First-principles data

Ta at the Σ9 (114)[1-10] symmetric tilt grain boundary in bcc W (substituting for W 2.9 Å from the boundary plane, one solute atom per 0.85 nm²) was studied in r²SCAN (remark: this method missed its lab check), where its energy of the segregated solute minus that of the solute on a substitutional site in bulk W equals 0.06 eV.